DFT results

compound  space group  functional  remark  electron band mass [m_e]
monoclinic AlGa₅Te₆  #8  r2SCAN+rVV10  doubtful  0.25
trigonal ordered Mg₀.₂₅Cd₀.₅Hg₀.₂₅Te  #156  r²SCAN  -  0.08